Computed values

Within DFT-r2SCAN, YSc2ZrN4 (R3m) is found to have a calculated band-gap energy of 0.00 eV.
Within GW (G0W0 from HSE06), pyrite-type OsS2 (Pa-3) is found to have a calculated band-gap energy of 0.72 eV. Experimentally, OsS2 (Pa-3) has an optical gap of 2.0 eV (298 K).
RaDyAgTe3 (Cmcm) was studied in DFT-HSE06 (remark: 4f levels left out), where its calculated band-gap energy equals 1.39 eV.
Within DFT-HSE06, Sn₇Te₁₀ (R-3m, No. 166) is found to have a calculated band-gap energy of 0.00 eV.
AlHg₂LiS₄ (I-4, No. 82) was studied in DFT-HSE06, where its calculated band-gap energy equals 2.46 eV.
Br₆CeNa₃ (C2, No. 5) was studied in DFT-HSE06, where its calculated band-gap energy equals 4.84 eV.
Within DFT-HSE06, low-pressure BMg₃N₃ is found to have a calculated band-gap energy of 2.53 eV.
Within DFT-HSE06, C₁₅H₁₈N₂O (P-1, No. 2) is found to have a calculated band-gap energy of 3.80 eV.
GaNb₄Si (P4/mcc, No. 124) was studied in DFT-r2SCAN, where its calculated band-gap energy equals 0.00 eV.
Within DFT-HSE06, NaU3O5S3 (P-62m) is found to have a calculated band-gap energy of 1.85 eV.
Within DFT-HSE06, C₄H₁₂Cu₃N₂₀ (P-1, No. 2) is found to have a calculated band-gap energy of 2.44 eV.
Within GW (G0W0 from r2SCAN), kyanite-type Al₂GeO₅ (P-1, No. 2) is found to have a calculated band-gap energy of 7.40 eV.
Ba₅H₂N₄Pu (Amm2, No. 38) was studied in DFT-r2SCAN, where its calculated band-gap energy equals 1.20 eV.
I₆In₂LiSc (R3, No. 146) was studied in r2SCAN+rVV10, where its calculated band-gap energy equals 2.08 eV.
AlBi₂LiRb₂ (Ibam, No. 72) was studied in DFT-HSE06, where its calculated band-gap energy equals 1.15 eV.
Within DFT-HSE06, Ba2H2Se (P-3m1) is found to have a calculated band-gap energy of 2.90 eV.
Within r2SCAN+rVV10, InSbTe₂ (R-3m, No. 166) is found to have a calculated band-gap energy of 0.00 eV.
Within DFT-HSE06, AuO₆Se₂Sr (C2/c, No. 15) is found to have a calculated band-gap energy of 2.34 eV.
EuFeOsP₂ (I-4m2, No. 119) was studied in DFT-HSE06, where its calculated band-gap energy equals 0.00 eV.
CoGePt₆ (Fmmm, No. 69) was studied in DFT-r2SCAN, where its calculated band-gap energy equals 0.00 eV.
Within DFT-HSE06, Na₄PmTe₈Tm₃ (R-3m, No. 166) (remark: 4f levels left out) is found to have a calculated band-gap energy of 1.78 eV.
Within DFT-HSE06, BaCoNbO5 (C2/c) is found to have a calculated band-gap energy of 2.66 eV.
GaInO₇Zn₄ (P6₃/mmc, No. 194) was studied in DFT-HSE06, where its calculated band-gap energy equals 2.79 eV. Experimentally, GaInO7Zn4 (amorphous) has an optical gap of 2.85 eV (298 K, nominal target composition, film Zn content differs, Tauc plot).
NbVNi (Amm2) was studied in DFT-r2SCAN, where its calculated band-gap energy equals 0.00 eV.